Calculations on the (001) surface of LaAl2Ge2 (I4/mmm) (another cut) with PBE yield a surface energy of 0.78 J/m².